First-principles data

Mo-Pt-Cu compound MoPt$_{5}$Cu$_{4}$ (P4/mmm), substitutional Pd impurity at the Pt site (Pd$_{\mathrm{Pt}}$) (site 2 of 3), 20% Pd; DFT-r2SCAN; cell length a 2.762 Å; unit cell dimension c 18.05 Å; mean dopant–neighbour distance over the 12 closest atoms 2.721 Å; relative variation of the volume per atom -0.223 %
WSe2, sheet; DFT-r2SCAN; computed largest E$_{g}$ near the Fermi energy 1.644 eV; computed occupied-unoccupied gap 1.644 eV
Co-Pt-Ni compound Co$_{2}$PtNi$_{8}$ (C2/m), (001) surface, 5.4 Å film; EAM (force field); surface formation energy 2.3 J m⁻²
lithium cerium nitride Li$_{2}$CeN$_{2}$ (P-3m1), (10-11) surface, 10.7 Å film; PET-OMat-S (machine-learned potential); surface formation energy 0.7 J m⁻²
YbB2 (P6/mmm); DFT-PBEsol; near-Fermi-level density of states (DOS, window half-width ≈ 0.4 eV) 2.870 states/eV per atom
tantalum tin platinum selenide TaSnPt$_{2}$Se$_{8}$ (Pm), 2D sheet, 1 layer; HSE06+D3(BJ); computed bandgap energy 0.0 eV
Cr-Al compound CrAl$_{3}$ (I4/mmm), substitutional Mn impurity at the Cr site (Mn$_{\mathrm{Cr}}$), 1 in 8; r2SCAN+rVV10; substitutional energy -0.4 eV
Ca-Zn-Bi compound CaZn$_{2}$Bi$_{2}$ (P-3m1); SevenNet-l3i5 (machine-learned potential) (remark: without LO-TO splitting); highest Γ-point phonon frequency 120 cm^-1